Computed values

Formula, Space group, System, Theory, Remark, Configurational energy relative to the ordered P-3m1 structure containing 29% unlike pairs [meV atom⁻¹]
trigonal Sc2Ge2Te5, "P3m1, trigonal", "P3m1 ordering, 36% unlike pairs", LDA, doubtful: it includes the strain energy of another functional's geometry, 6.494